Crystal; Case; Functional; Remark; Mean polar angle of the tail axes w.r.t. the surface normal [degrees]
bare (101)-oriented anatase TiO2 substrate; ordered monolayer of the carboxylic acid C7H6O2 (R-COOH → RCOO* + H*, R = phenyl, H* on a surface anion), 3.45 × 10¹⁴ molecules/cm², 2 per cell; rev-vdW-DF2; "this kind of calculation missed its lab check; such tilts were far too large"; 38.5